| formula | symmetry | system | functional | remark | isotropic ⁶⁹Ga hyperfine coupling a [MHz] | axial ⁶⁹Ga hyperfine coupling b (A∥ = a + 2b) [MHz] |
|---|---|---|---|---|---|---|
| wurtzite gallium mononitride | P63mc | Ni on the Ga site (Ni_Ga), charge -1, spin 1, about C1 symmetry, nucleus: Ga with 4 N at 1.91 to 1.96 Å, 3.13 Å from the atom with the most spin | HSE06 | the isotropic part lacks core polarization | 9.86 | 0.90 |